{"compound": "Ga₃CdIn₂Zn₂Sr₂", "space_group": "C2, No. 5", "method": "PET-OMat-S (machine-learned potential)", "Voigt–Reuss–Hill shear modulus [GPa]": 17.85, "aggregate Young's modulus Y (VRH) [GPa]": 46.70, "largest normal-mode wavenumber at the simulation cell's Brillouin-zone center [cm⁻¹]": 206.0, "energy of mixing ΔE_mix (reference states: SrZnInGa₂ and SrZnInCd₂, both in space group Imm2) [meV atom⁻¹]": 11.29, "Poisson's ratio (Voigt–Reuss–Hill average)": 0.308, "vL (polycrystal) [km s⁻¹]": 3.312}
{"compound": "Rb₂SeCl₆", "space_group": "Fm3̄m, No. 225", "method": "PBEsol", "Voigt–Reuss–Hill shear modulus [GPa]": 7.72, "aggregate Young's modulus Y (VRH) [GPa]": 19.54, "elastic tensor component C11 [GPa]": 21.78, "elastic tensor component C12 [GPa]": 9.87, "elastic tensor component C44 [GPa]": 9.19}
{"compound": "Cu₃GeN", "space_group": "Pm3̄m, No. 221", "method": "PET-OMat-S (machine-learned potential)", "Voigt–Reuss–Hill shear modulus [GPa]": 22.94, "aggregate Young's modulus Y (VRH) [GPa]": 64.82, "elastic tensor component C11 [GPa]": 162.5, "elastic tensor component C12 [GPa]": 104.4, "elastic tensor component C44 [GPa]": 19.58, "Poisson's ratio (Voigt–Reuss–Hill average)": 0.413}
{"compound": "Ga₇P₃As₂Sb₂", "space_group": "R3m, No. 160", "method": "PBEsol", "Voigt–Reuss–Hill shear modulus [GPa]": 40.96, "aggregate Young's modulus Y (VRH) [GPa]": 102.2, "elastic tensor component C11 [GPa]": 128.2, "elastic tensor component C12 [GPa]": 39.67, "elastic tensor component C13 [GPa]": 33.02, "elastic tensor component C33 [GPa]": 140.5}
{"compound": "In3P2Sb", "space_group": "I-4m2", "method": "PBEsol", "Voigt–Reuss–Hill shear modulus [GPa]": 26.45, "aggregate Young's modulus Y (VRH) [GPa]": 68.66, "elastic tensor component C11 [GPa]": 97.93, "elastic tensor component C12 [GPa]": 27.91, "elastic tensor component C13 [GPa]": 44.57, "elastic tensor component C33 [GPa]": 79.52}
{"compound": "LaSc3O6", "space_group": "R-3", "method": "PET-OMat-S (machine-learned potential)", "Voigt–Reuss–Hill shear modulus [GPa]": 61.78, "aggregate Young's modulus Y (VRH) [GPa]": 159.5, "elastic tensor component C11 [GPa]": 265.0, "elastic tensor component C12 [GPa]": 118.9, "elastic tensor component C13 [GPa]": 61.99, "elastic tensor component C33 [GPa]": 173.1}
{"compound": "Bi₄Mg₄RbK₃", "space_group": "I4mm, No. 107", "method": "PBEsol0", "Voigt–Reuss–Hill shear modulus [GPa]": 14.21, "aggregate Young's modulus Y (VRH) [GPa]": 35.22, "largest normal-mode wavenumber at the simulation cell's Brillouin-zone center [cm⁻¹]": 258.9, "energy of mixing ΔE_mix (reference states: RbMgBi and KMgBi, both in space group P4/nmm) [meV atom⁻¹]": 1.498, "Poisson's ratio (Voigt–Reuss–Hill average)": 0.239, "vL (polycrystal) [km s⁻¹]": 2.961}
{"compound": "SnCaS₂", "space_group": "P4/mmm, No. 123", "method": "LDA", "Voigt–Reuss–Hill shear modulus [GPa]": 35.96, "aggregate Young's modulus Y (VRH) [GPa]": 91.49, "Poisson's ratio (Voigt–Reuss–Hill average)": 0.272, "vL (polycrystal) [km s⁻¹]": 5.308, "speed of sound (shear waves, polycrystal) [km s⁻¹]": 2.970, "Debye temperature derived from elastic moduli [K]": 347.6}